Simulation summary

Within PBEsol, Mn1 Ni6 Pt1 in P4/mmm is found to have a mean density of states in a window of roughly ±0.2 eV centred on EF of 1.541 states/eV per atom, a spin polarization around the Fermi energy of -35.42 % and a maximum site-projected spin moment of 3.101 Bohr magnetons.